1. Al4 As3 Cd1 Sb1 Se1 (No. 6): HSE06 (remark: doubtful: it includes the strain energy of another functional's geometry) ΔEf -0.57 eV per atom
2. NaMg2AlSe3S (Cm): HSE06 ΔEf -1.32 eV per atom